DFT results

Within r²SCAN, monoclinic La9O9(O3)(O2)4 (space group Cm, #8) (remark: the magnetic order is undecided) is found to have a maximum atomic magnetic moment μ_max of 0.28 Bohr magnetons, a spontaneous magnetization of 0.03 T and an energy advantage of parallel spin alignment over the best alternative arrangement of 0.0 meV per magnetic atom.
Within r2SCAN+U, orthorhombic vanadium(II) phosphate (space group Cmce, #64) is found to have a maximum atomic magnetic moment μ_max of 2.19 Bohr magnetons, a spontaneous magnetization of 0.00 T and an energy advantage of parallel spin alignment over the best alternative arrangement of -207 meV per magnetic atom.
Within r²SCAN, tetragonal Ni3Cu2 (space group I4/mmm, #139) (remark: the magnetic order is undecided) is found to have a maximum atomic magnetic moment μ_max of 0.82 Bohr magnetons, a spontaneous magnetization of 0.45 T, an absolute spin polarisation at the Fermi level of 62 % and an energy advantage of parallel spin alignment over the best alternative arrangement of 0.0 meV per magnetic atom.
orthorhombic Co2(TeO3)F2 (space group Pnma, #62) was studied in r2SCAN+U, where its maximum atomic magnetic moment μ_max equals 2.62 Bohr magnetons, its spontaneous magnetization equals 0.00 T and its energy advantage of parallel spin alignment over the best alternative arrangement equals -9 meV per magnetic atom.